{"compound": "vacancy on an O site in a stack of m-HfO₂(010) with TiN(001) electrodes on both sides", "system": "monoclinic HfO₂ region, 6.5 Å away from the last atomic plane of the electrode at interface 1, bonded to 3×Hf, 9.4×10¹³ cm⁻²", "method": "LAK", "remark": "one site in one model", "charge state at the electrode's Fermi level [e]": 0.00, "number of Bader electrons that the electrode gains from the defect": 0.00}